crystal & space group & system & observed & functional & remark & result \\
\hline
Mn$_{2}$AlPt & P4/mmm & - & - & r2SCAN & not the ground state & C12 143.4 GPa; C13 102.2 GPa; C33 240.1 GPa; C44 109.5 GPa; maximum local spin moment 3.797 μB; VRH Poisson's ratio 0.284 \\
CuCoSe$_{2}$ & P$\bar{4}$m2 & on the lattice of MnCoSe2 & - & rVV10 & - & C12 5.31 GPa; C13 18.31 GPa; C33 31.82 GPa; C44 7.54 GPa; maximum local spin moment 1.605 μB; VRH Poisson's ratio 0.281 \\
Ni3Fe & I4/mmm & on the lattice of Ni3Sn & unstrained Ni3Fe (phase not stated): ordered moment 2.97 μB (for Fe, ordered alloy, order about 0.9 assumed, neutron diffraction) & PBEsol & - & C12 46.14 GPa; C13 77.30 GPa; C33 144.7 GPa; C44 88.58 GPa; maximum local spin moment 3.010 μB; VRH Poisson's ratio 0.235 \\
FePt$_{3}$ & R$\bar{3}$m & - & FePt3 (Pm-3m): ordered moment 3.3 μB (for Fe) & r2SCAN & - & C12 169.6 GPa; C13 174.6 GPa; C33 361.9 GPa; C44 54.31 GPa; maximum local spin moment 3.291 μB; VRH Poisson's ratio 0.354 \\
TiFe$_{2}$Cd & P4/mmm & - & - & PBEsol & doubtful & C12 110.9 GPa; C13 98.82 GPa; C33 209.1 GPa; C44 80.88 GPa; maximum local spin moment 1.616 μB; VRH Poisson's ratio 0.288 \\
HfCo$_{3}$ & Pm$\bar{3}$m & - & - & PBEsol & - & C12 168.9 GPa; C44 116.2 GPa; maximum local spin moment 0.984 μB; VRH Poisson's ratio 0.319; polycrystalline longitudinal sound velocity 5.128 km s⁻¹; v$_{t}$ (polycrystal) 2.646 km s⁻¹ \\
Na$_{2}$HI & P4/mmm & - & - & LDA & - & C12 16.26 GPa; C13 6.95 GPa; C33 45.94 GPa; C44 7.71 GPa; VRH Poisson's ratio 0.257; polycrystalline longitudinal sound velocity 3.581 km s⁻¹ \\
CrAu$_{3}$ & Pm$\bar{3}$m & - & - & r2SCAN & - & C12 126.9 GPa; C44 32.34 GPa; maximum local spin moment 4.074 μB; μ$_{orb}$ of the most magnetic element -0.025 μB; VRH Poisson's ratio 0.415; polycrystalline longitudinal sound velocity 3.312 km s⁻¹ \\